Simulation summary

At the DFT-r2SCAN level, Rh on Te's site in α-TeO2 (P41212) (remark: this charge state isn't settled) shows a d<sub>min</sub>(Rh–O), q = 0 of 1.84 angstrom and a Rh displacement from the ideal lattice site, charge state 0 of 0.29 angstrom.